First-principles data

Formula & Case & Functional & Minimum bond length from adsorbed-species oxygen to surface ruthenium [Å] \\
\hline
O(ads) on Ru(0001) with an existing CO coverage of 7.9 nm⁻² & 1.02 nm² cell & rev-vdW-DF2 & 1.99 \\